Simulation summary

| formula | system | functional | remark | result |
|---|---|---|---|---|
| amorphous SiO₂ with 4.1×10¹⁴ OH/cm² | reaction O-H* + HfCp2Me2 → O-Hf(C5H5)2Me* + CH4 (HfCp2Me2 = bis(cyclopentadienyl)dimethylhafnium) at a full inhibitor layer of (dimethylamino)trimethylsilane (bound by SiMe3(NMe2) + H* → SiC3H9* + C2H7N; 2.8 per nm²), less one molecule per cell,, 1.45 nm² surface unit cell, gas-phase pressure of 10 Pa | transition-state theory on ωB97M-V//r2SCAN+rVV10 | not checked against measurements; one patch of a glass that a learned potential made; the slab has a lower form; with estimated vibrations | k_B T² d ln k/dT for the reaction from the adsorbed state at 250 °C 1.04 eV; common logarithm of the forward reaction rate coefficient (per second, from the adsorbed state) at 250 °C 1.5; log10 of the backward rate constant (s⁻¹) at 250 °C -9.3; common logarithm of k_des in s⁻¹ for the volatile product at 250 °C 13.0; log10 of the reactive sticking coefficient at 250 °C -8.8 |
| amorphous Si₃N₄ with 4.3×10¹⁴ cm⁻² NH₂ and 4.3×10¹⁴ cm⁻² NH | reaction [C4H7O]H* + RuO4 → [C4H7O]ORuO2(OH)* at a full inhibitor layer of butanal (bound by butanal → C4H8O*; 0.9 per nm²), 1.16 nm² surface unit cell, gas-phase pressure of 10 Pa | transition-state theory on r2SCAN+rVV10 | not checked against measurements; its edge-sharing tetrahedra may be unusually reactive; one patch of a glass that a learned potential made; the slab has a lower form; with estimated vibrations | k_B T² d ln k/dT for the reaction from the adsorbed state at 250 °C 0.52 eV; lg(A/s⁻¹) for the forward reaction of the adsorbed reactant, T = 250 °C 12.7; common logarithm of the forward reaction rate coefficient (per second, from the adsorbed state) at 250 °C 7.7; log10 of the backward rate constant (s⁻¹) at 250 °C -5.4; log10 of the reactive sticking coefficient at 250 °C -1.1 |
| bare W(110) | reaction Mo(NtBu)2(NMe2)2 → Mo(NtBu)2(NMe2)* + NMe2* (Mo(NtBu)2(NMe2)2 = bis(tert-butylimido)bis(dimethylamido)molybdenum) at a full inhibitor layer of butanethiol (bound by BuSH → C4H9* + S* + ½ H2; 2.7 per nm²), less one molecule per cell,, 1.48 nm² cell, gas at 10 Pa | transition-state theory on optB88-vdW//r2SCAN+rVV10 | not checked against measurements; with estimated vibrations | k_B T² d ln k/dT for the reaction from the adsorbed state at 250 °C 0.58 eV; common logarithm of the forward reaction rate coefficient (per second, from the adsorbed state) at 250 °C 3.6; log10 of the backward rate constant (s⁻¹) at 250 °C 10.8; log10 of the site-normalised forward rate (s⁻¹) at 250 °C, reverse step neglected -0.6 |
| amorphous Ta2O5 with 4.7 OH per nm² | reaction O-H* + MoOF4 → O-MoOF3* + HF, 1.27 nm² cell, gas at 10 Pa | transition-state theory on ωB97M-V//r2SCAN+rVV10 | r2SCAN+rVV10 missed its lab check on sticking probabilities; a lower path may exist; a proton moves first, over the path's highest saddle; includes a surface proton's move; one patch of a glass that a learned potential made; the slab has a lower form; with estimated vibrations | k_B T² d ln k/dT for the reaction from the adsorbed state at 250 °C 0.44 eV; common logarithm of the forward reaction rate coefficient (per second, from the adsorbed state) at 250 °C 8.0 |